DFT results

At the r2SCAN+rVV10 level, a cadmium substitutional on aluminum in ordered ZrIn0.5Al0.5 (space group I4/mmm, tetragonal) (substituted fraction x = 1/8) shows a substitution energy of 0.51 eV.

At the rev-vdW-DF2 level, SiSb2Te4 (space group R-3m, rhombohedral) shows an energy of formation of -0.04 eV/atom.

At the r2SCAN+D3(BJ) level, the SrAgBiSe3 (0 1 0) surface (space group P2_1/m, monoclinic) (film thickness 8.4 Å) shows an ionization energy of 5.40 eV.

At the HSE06 hybrid DFT level, Ag2IrF6 (space group P-31m) shows a largest spin moment on one atom of 0.761 μB.

At the HSE06 hybrid DFT level, SrInAlGe2 (space group P3m1) shows a density of states within about 0.2 eV of the Fermi level of 0.054 states/eV per atom.

According to HSE06 hybrid DFT, the Mg2Au4AgAl (11-20) surface (space group R-3m, rhombohedral) (film thickness 11.4 Å) has a work function of 4.39 eV.

At the DFT (PBEsol) level, CsEuS2 (space group R-3m) shows a density of states within about 0.2 eV of the Fermi level of 1.082 states/eV per atom, a mean Fermi velocity of 1.313 10⁵ m/s, a spin polarisation near the Fermi level of 99.99 % and a largest spin moment on one atom of 6.212 μB.

At the PBEsol+D3 level, Al3Ga3N5P (space group P1) (remark: doubtful: it includes the strain energy of another functional's geometry) shows an energy of mixing from Al6N5P and Ga6N5P in the R3 structure of -7.379 meV/atom.

At the HISS level, Cu2HgSnSTe3 (space group Cm) shows a density of states within about 0.4 eV of the Fermi level of 0.005 states/eV per atom.

According to r2SCAN meta-GGA, Cs2PtNiH6 (space group P-3m1, trigonal) (remark: doubtful: the gap is so narrow that the bands may be crossed or inverted) has a theoretical band gap of 0.08 eV.

At the DFT-LDA level, an atomically thin sheet of InGaSeTe (space group P6_3mc, hexagonal) (1 layer thick) (remark: doubtful: it includes the strain energy of another functional's geometry) shows an energy of formation of -0.33 eV/atom.

At the MGGAC level, neutral antisite aluminum on the titanium sublattice in TiAl3 (space group P6_3/mmc, hexagonal) (48 atoms per supercell) shows a density of states within about 0.4 eV of the Fermi level of 0.452 states/eV per atom.

At the SevenNet-l3i5 (machine-learned potential) level, the DyCuAs2 (1 0 0) surface (space group P4/nmm, tetragonal) (film thickness 3.9 Å) shows a surface energy of 0.88 J/m2.

According to HSE06 hybrid DFT, the NaErCl4 (0 0 1) surface (space group P2/c, monoclinic) (film thickness 6.8 Å) has a theoretical band gap of 4.63 eV.

According to OFR2, the Sc2As (1 0 1) surface (space group P4/nmm, tetragonal) (film thickness 13.9 Å) has a density of states within about 0.2 eV of the Fermi level of 1.113 states/eV per atom.

According to DFT (PBEsol), CsKO8Br2 (space group R-3m) (remark: doubtful) has a hole mass (harmonic mean over directions) of 5.804 m_e.

According to r2SCAN meta-GGA, the Sc3RuAl3Sn2 (10-10) surface (space group P-62m, hexagonal) (film thickness 12.0 Å) has a work function of 3.54 eV.

At the rVV10 level, MnI4 (space group P-1) shows a lattice constant a of 6.882 Å, a lattice constant b of 7.496 Å and a lattice constant c of 7.496 Å.

According to HSE06 hybrid DFT, the (11-20) surface of Zr2AlN (space group R-3m) (4.8 Å film) has a theoretical band gap of 0.00 eV.

At the OFR2 level, MgIrO4 (space group P2_1/c, monoclinic) shows a density of states within about 0.4 eV of the Fermi level of 0.660 states/eV per atom.

At the vdW-DF-cx level, the Sc2RhPd (1 1 0) surface (space group P4/mmm, tetragonal) (film thickness 11.3 Å) shows a theoretical band gap of 0.00 eV.

At the DFT (PBEsol) level, the NaGdSe2 (11-20) surface (space group R-3m, rhombohedral) (film thickness 8.3 Å) shows a mean distance to the nearest neighbour of 2.787 Å, a distance between the film's outermost nuclei of 6.360 Å and a shortest distance between two atoms of 2.720 Å.

According to r2SCAN+D3(BJ), a sheet of Ga6Te3SeS2 (space group Cm) (2 layers) has a cleavage energy of 0.24 J/m2.

At the DFT (PBEsol) level, the Pd2Au2Cu (1 1 0) surface (space group C2/m, monoclinic) (film thickness 14.1 Å) shows a work function of 4.99 eV.

At the DFT (PBEsol) level, the Y5Zn (1 1 0) surface (space group P4/mmm, tetragonal) (film thickness 5.0 Å) shows a theoretical band gap of 0.00 eV.

According to r2SCAN+D3(BJ), the Hf2Pt2AlSb (1 1 0) surface (space group I-42d, tetragonal) (film thickness 8.8 Å) has a work function of 4.11 eV.

According to DFT (PBEsol), the filled β-Mn-type Mo3Pd2N (0 0 1) surface (film thickness 6.8 Å) has a density of states within about 0.2 eV of the Fermi level of 0.832 states/eV per atom.

According to optB88-vdW, the CoPtNi2 (1 0 0) surface (space group I4/mmm, tetragonal) (film thickness 9.0 Å) has a density of states within about 0.2 eV of the Fermi level of 1.380 states/eV per atom, a spin polarisation near the Fermi level of -73.84 % and a largest spin moment on one atom of 1.921 μB.

At the PET-OMat-S (machine-learned potential) level, the (110) surface of TaNb2W3 (space group P4/mmm) (4.5 Å film) shows a surface energy of 2.61 J/m2.

According to AM05, a cobalt substitutional on palladium (next to 4 Pd, 3 Zn and 4 Zr) in Zr2Pd4ZnAl (space group P-3m1, trigonal) (substituted fraction x = 1/16) has a density of states within about 0.4 eV of the Fermi level of 0.586 states/eV per atom.

At the DFT (PBEsol) level, a bismuth substitutional on selenium (4-fold site) in Sr2SnSe4 (space group Ama2, orthorhombic) (substituted fraction x = 1/16) shows a net spin moment of the cell of 1 μB and a largest spin moment on one atom of 0.262 μB.

According to r2SCAN meta-GGA, V5MoRu2C2N2 (space group C2, monoclinic) has an energy of formation of -0.48 eV/atom.